Formula, Space group, System, Theory, Result, expt.
NiCoPd6, P4/mmm, -, PBEsol, a-axis length 3.788 Å; lattice constant c 7.609 Å; ρ 11.50 g cm⁻³; mean NN distance 2.678 Å; mean Ni–neighbor distance (12 nearest neighbors) 2.686 Å, -
Cd2Zn5O7, R3m, -, PBE, a-axis length 3.343 Å; lattice constant c 58.54 Å, -
PbTiBr6, R3, -, PBE+D3(BJ), a-axis length 7.046 Å; lattice constant c 17.70 Å; ρ 4.807 g cm⁻³; mean NN distance 2.582 Å; average layer-to-layer distance 5.901 Å, -
pyrite-type palladium diselenide, -, -, PBE, a-axis length 6.268 Å; ρ 7.130 g cm⁻³; mean NN distance 2.500 Å; shortest nearest-neighbor distance 2.436 Å, "PdSe2 (distorted pyrite-type orthorhombic, Pbca): density 6.77 g/cm³"
AuAg3, -, "(111)-oriented slab, around 10 Å in thickness", PBE, a-axis length 5.862 Å; mean NN distance 2.910 Å; thickness between the outermost atoms 7.147 Å, -
Mo3VS8, P-6m2, -, PBE+D3(BJ), a-axis length 3.146 Å; lattice constant c 23.88 Å, -
GaAlS3, R3c, -, PBEsol, a-axis length 6.073 Å; lattice constant c 16.43 Å, -
SrCaF4, R-3m, -, PBEsol, a-axis length 3.960 Å; lattice constant c 19.31 Å; ρ 3.869 g cm⁻³; mean NN distance 2.374 Å; mean Sr–neighbor distance (8 nearest neighbors) 2.462 Å, -
NbSiC2, P-4m2, -, PBEsol, a-axis length 3.193 Å; lattice constant c 4.797 Å; ρ 4.924 g cm⁻³; mean NN distance 1.960 Å; mean Nb–neighbor distance (4 nearest neighbors) 2.077 Å, -
Cd3Ga2SnO8, Cm, -, PBE, a-axis length 18.37 Å; unit-cell parameter b 3.400 Å; lattice constant c 6.045 Å; ρ 6.412 g cm⁻³; mean NN distance 2.052 Å; cell angle beta (conventional cell) 97.03 degrees, -
GeSiO4, P21, "N atom occupying an O lattice site (site 1 of 4), 1/16 substitution", PBEsol, a-axis length 5.027 Å; unit-cell parameter b 5.025 Å; lattice constant c 7.001 Å; average nearest-neighbor distance at the 2-coordinate dopant site 1.784 Å; ΔV/V (per-atom volumes) 0.348 %, -
CuInF4, C2/m, "Ti atom occupying an In lattice site, 1/5 substitution", PBEsol, a-axis length 6.899 Å; unit-cell parameter b 7.268 Å; lattice constant c 3.333 Å; average nearest-neighbor distance at the 6-coordinate dopant site 1.940 Å; ΔV/V (per-atom volumes) -1.393 %, -